First-principles data

crystal & symmetry & functional & volume per atom [Å^3/atom] \\
\hline
Sc$_{3}$NiPd$_{2}$Al$_{3}$ & No. 189 & r²SCAN & 17 \\